First-principles data

transition-state theory on RPBE//r²SCAN+rVV10 gives the reaction F* + H* → HF(g) (recombinative desorption) at two neighbouring top atoms (Ge-F and Ge-H) on H-terminated Ge(111) except at the reaction site (1.25 nm² cell) (remark: r2SCAN+rVV10 missed its lab check on barriers) a log10 of the rate constant in s⁻¹ at 300 °C of -0.9, a log10 of the rate constant in s⁻¹ at 400 °C of 1.2 and a log10 of the rate constant in s⁻¹ at 500 °C of 2.7.

DD-PBE0 on HSE06 geometries predicts that a Mg–C defect pair (Mg_Si–C_Si) in 4H-silicon carbide (4H polytype, charge +1, spin 3/2, on the hexagonal site of Si and the quasi-cubic site of Si, about Cs symmetry, nucleus: Si with 4 C at 1.87 to 1.88 Å, 1.87 Å from the atom with the most spin) has a ∫(ρ↑ − ρ↓) dV over the atom's Voronoi cell of 0.008 electrons.

r²SCAN+rVV10//rev-vdW-DF2 predicts that Al(CH3) adsorbed on Al/Ru-terminated RuAl(110) (1.01 nm² cell) (remark: not checked against measurements; the slab's lower magnetic state isn't used) has an adlayer formation energy per adsorbate at 1.0/nm², with bulk Al, gaseous CH4 and gaseous H2 as reference states of -1.01 eV, an adlayer formation energy per adsorbate at 6.9/nm², with bulk Al, gaseous CH4 and gaseous H2 as reference states of -1.37 eV, an adlayer formation energy per adsorbate at 7.9/nm², with bulk Al, gaseous CH4 and gaseous H2 as reference states of -1.39 eV, an adlayer formation energy per adsorbate at 8.9/nm², with bulk Al, gaseous CH4 and gaseous H2 as reference states of -1.15 eV and an adlayer formation energy per adsorbate at 9.9/nm², with bulk Al, gaseous CH4 and gaseous H2 as reference states of -0.98 eV.

rev-vdW-DF2 predicts that the reaction Ni(EtCp)* → Ni* + (EtCp)* on Al-terminated NiAl(100) has a r(Ni···C) of the scissile bond in the transition structure of 3.15 Å, a TS imaginary mode frequency with a frozen slab (absolute value) of 75 cm-1, a Bader charge on the adsorbate in the transition state (net) of -3.12 e and a ΔZPE‡ (forward) of -0.09 eV.